Relaxed structures from a DFT study of these cases:
- Zr in place of one Al atom in the top plane of the Al/Ni-terminated NiAl(110) surface
- Zr in place of one Al atom 2.1 Å below the Al/Ni-terminated NiAl(110) surface
- Zr in place of one Al atom 4.2 Å below the Al/Ni-terminated NiAl(110) surface

They can include metastable forms, forms that only their symmetry keeps from distorting, and reference structures, such as a clean host or a free molecule. Many lattices were held, and may come from another functional. Learned potentials proposed many of the starting structures, and made any amorphous part.

A slab (35 Al, 36 Ni and 1 Zr atoms), relaxed in rev-vdW-DF2 with the first 24 atoms held:
72
Lattice="8.6358 0 0 -2.8786 8.1419 0 0 0 23.7" pbc="T T F"
Ni 0 0 5.5
Al 6.237 0.678 5.5
Ni 3.838 1.357 5.5
Al 1.439 2.035 5.5
Ni -0.96 2.714 5.5
Al 5.277 3.392 5.5
Ni 2.879 4.071 5.5
Al 0.48 4.75 5.5
Ni -1.919 5.428 5.5
Al 4.318 6.106 5.5
Ni 1.919 6.785 5.5
Al -0.48 7.463 5.5
Al 4.318 0 7.535
Ni 1.919 0.678 7.535
Al -0.48 1.357 7.535
Ni 5.757 2.035 7.535
Al 3.358 2.714 7.535
Ni 0.959 3.392 7.535
Al -1.439 4.071 7.535
Ni 4.798 4.75 7.535
Al 2.399 5.428 7.535
Ni 0 6.106 7.535
Al -2.399 6.785 7.535
Ni 3.838 7.463 7.535
Ni 0.007 0.001 9.559
Al 6.235 0.671 9.566
Ni 3.838 1.357 9.574
Al 1.441 2.043 9.566
Ni 7.669 2.713 9.559
Al 5.273 3.395 9.567
Ni 2.881 4.083 9.568
Al 0.479 4.746 9.567
Ni -1.919 5.428 9.559
Al 4.319 6.11 9.567
Ni 1.917 6.773 9.568
Al -0.476 7.461 9.566
Ni 1.922 0.686 11.589
Al -0.48 1.357 11.592
Ni 5.755 2.029 11.589
Al 3.354 2.729 11.603
Ni 0.946 3.402 11.609
Al 7.192 4.071 11.602
Ni 4.793 4.768 11.601
Al 2.399 5.428 11.631
Ni 0.005 6.088 11.601
Al -2.394 6.785 11.601
Ni 3.853 7.454 11.609
Al 1.444 8.127 11.603
Ni 0.002 0.014 13.626
Al 6.227 0.682 13.612
Ni 3.839 1.357 13.607
Al 1.451 2.033 13.612
Ni 7.676 2.7 13.627
Al 5.278 3.39 13.605
Ni -1.918 5.428 13.617
Al -0.479 7.467 13.605
Ni 2.869 4.093 13.704
Al 0.481 4.751 13.68
Al 4.318 6.106 13.68
Ni 1.93 6.764 13.704
Ni 1.892 0.651 15.55
Ni 5.787 2.064 15.55
Ni 0.975 3.3 15.568
Ni 4.868 4.665 15.57
Ni -0.067 6.192 15.571
Ni 3.826 7.558 15.568
Al 4.304 0.057 15.768
Al -0.478 1.358 15.8
Al 3.375 2.658 15.767
Al -1.372 4.085 15.783
Al 6.173 6.772 15.783
Zr 2.401 5.429 16.011

A slab (35 Al, 36 Ni and 1 Zr atoms), relaxed in rev-vdW-DF2 with the first 24 atoms held:
72
Lattice="8.6358 0 0 -2.8786 8.1419 0 0 0 23.7" pbc="T T F"
Ni 0 0 5.5
Al 6.237 0.678 5.5
Ni 3.838 1.357 5.5
Al 1.439 2.035 5.5
Ni -0.96 2.714 5.5
Al 5.277 3.392 5.5
Ni 2.879 4.071 5.5
Al 0.48 4.75 5.5
Ni -1.919 5.428 5.5
Al 4.318 6.106 5.5
Ni 1.919 6.785 5.5
Al -0.48 7.463 5.5
Al 4.318 0 7.535
Ni 1.919 0.678 7.535
Al -0.48 1.357 7.535
Ni 5.757 2.035 7.535
Al 3.358 2.714 7.535
Ni 0.959 3.392 7.535
Al -1.439 4.071 7.535
Ni 4.798 4.75 7.535
Al 2.399 5.428 7.535
Ni 0 6.106 7.535
Al -2.399 6.785 7.535
Ni 3.838 7.463 7.535
Ni 0.006 0.002 9.564
Al 6.239 0.67 9.559
Ni 3.836 1.35 9.561
Al 1.443 2.04 9.569
Ni 7.676 2.707 9.563
Al 5.277 3.393 9.584
Ni 2.879 4.078 9.563
Al 0.476 4.745 9.569
Ni -1.917 5.435 9.561
Al 4.316 6.115 9.559
Ni 1.913 6.783 9.564
Al -0.48 7.464 9.564
Ni 1.912 0.671 11.598
Al -0.477 1.354 11.608
Ni 5.769 1.993 11.596
Al 3.352 2.711 11.602
Ni 0.96 3.393 11.6
Al -1.432 4.074 11.602
Ni 4.786 4.792 11.596
Al 2.397 5.432 11.608
Ni 0.008 6.115 11.598
Al 6.234 6.789 11.607
Ni 3.838 7.464 11.609
Al 1.443 8.138 11.607
Ni 0.022 0.013 13.644
Ni 3.828 1.281 13.646
Ni -1.907 5.506 13.646
Ni 1.899 6.773 13.644
Al 6.255 0.634 13.695
Al 1.483 2.033 13.653
Ni -0.884 2.668 13.65
Ni 2.804 4.118 13.65
Al 0.437 4.754 13.652
Al 4.301 6.152 13.695
Al -0.479 7.464 13.651
Zr 5.278 3.393 13.773
Ni 1.925 0.671 15.595
Ni 0.961 3.394 15.587
Ni -0.004 6.116 15.595
Ni 3.839 7.465 15.658
Al -0.446 1.349 15.82
Ni 5.796 1.961 15.754
Ni 4.761 4.826 15.754
Al 2.368 5.438 15.82
Al -2.391 6.801 15.818
Al 1.434 8.128 15.818
Al 3.318 2.693 15.867
Al -1.397 4.094 15.866

A slab (35 Al, 36 Ni and 1 Zr atoms), relaxed in rev-vdW-DF2 with the first 24 atoms held:
72
Lattice="8.6358 0 0 -2.8786 8.1419 0 0 0 23.7" pbc="T T F"
Ni 0 0 5.5
Al 6.237 0.678 5.5
Ni 3.838 1.357 5.5
Al 1.439 2.035 5.5
Ni -0.96 2.714 5.5
Al 5.277 3.392 5.5
Ni 2.879 4.071 5.5
Al 0.48 4.75 5.5
Ni -1.919 5.428 5.5
Al 4.318 6.106 5.5
Ni 1.919 6.785 5.5
Al -0.48 7.463 5.5
Al 4.318 0 7.535
Ni 1.919 0.678 7.535
Al -0.48 1.357 7.535
Ni 5.757 2.035 7.535
Al 3.358 2.714 7.535
Ni 0.959 3.392 7.535
Al -1.439 4.071 7.535
Ni 4.798 4.75 7.535
Al 2.399 5.428 7.535
Ni 0 6.106 7.535
Al -2.399 6.785 7.535
Ni 3.838 7.463 7.535
Ni 3.84 1.334 9.535
Ni 2.876 4.094 9.535
Al 6.236 0.679 9.585
Al 1.416 2.027 9.566
Ni -0.959 2.714 9.572
Al 5.301 3.401 9.566
Al 0.481 4.749 9.585
Ni -1.911 5.445 9.568
Al 4.311 6.105 9.586
Ni 1.919 6.785 9.562
Al -0.473 7.465 9.586
Ni 5.749 8.125 9.568
Al -0.451 1.348 11.633
Al 7.168 4.079 11.633
Al 2.38 5.473 11.638
Ni -0.024 6.098 11.638
Al -2.399 6.785 11.632
Ni 3.862 7.472 11.638
Al 1.459 8.097 11.638
Ni 1.884 0.616 11.651
Ni 5.835 2.015 11.651
Zr 3.359 2.714 11.682
Ni 0.882 3.413 11.651
Ni 4.833 4.812 11.651
Al 6.246 0.674 13.694
Al 1.411 2.025 13.75
Ni -0.96 2.714 13.667
Al 5.305 3.403 13.75
Al 0.47 4.754 13.695
Ni -1.918 5.445 13.68
Al 4.313 6.111 13.696
Ni 1.919 6.785 13.701
Al -0.476 7.459 13.695
Ni 5.756 8.125 13.68
Ni 3.86 1.304 13.769
Ni 2.856 4.123 13.769
Ni -0.01 6.103 15.631
Ni 3.847 7.467 15.631
Ni 1.925 0.653 15.652
Ni 5.767 2.011 15.65
Ni 0.948 3.417 15.65
Ni 4.79 4.774 15.652
Al -0.475 1.362 15.833
Al 3.357 2.714 15.844
Al 7.19 4.066 15.833
Al 6.236 6.785 15.845
Al 2.387 5.457 15.888
Al 1.449 8.113 15.888
